DFT results

## NbHf₃Sr₄O₁₂ in P-1
SevenNet-0 (machine-learned potential) results
bulk modulus: 150 GPa

## SnSi in Imm2
PBEsol results
bulk modulus: 51 GPa